DFT results

At the HSE06 level, Al5O6(AsO4) (P1) shows a calculated lowest direct bandgap of 5.49 eV. At the r2SCAN+rVV10 level, Cs2SiSe3 (C2/m) shows a calculated lowest direct bandgap of 2.67 eV.